ωB97X-D3(BJ) predicts that the transition state of the gas-phase ligand exchange Ir(hfac)(CO)2 + AlH3 → IrH(CO)2 + AlH2(hfac) (singlet path, step 1 of 2; hfac: hexafluoroacetylacetonate) has an Ir-O bond length (bond that breaks during the reaction) of 2.05 Å, an iridium-oxygen bond order from Mayer analysis for the bond that the reaction breaks of 0.81, an Al-H bond length (bond that breaks during the reaction) of 1.60 Å, an aluminum-hydrogen bond order from Mayer analysis for the bond that the reaction breaks of 0.92, a separation of the iridium and hydrogen atoms between which the reaction forms a bond of 2.87 Å and an Ir-H MBO (bond formed on reaction) of 0.03.